[RPBE] substitutional Ni on the Al site of the Σ9(221)[1-10] symmetric tilt grain boundary in CsCl-type NiAl, 1.35 solute atoms/nm² (remark: not checked against measurements; a lower structure may exist): segregation energy from the same sort of site in bulk NiAl (negative if bound) (most stable site) = -0.25 eV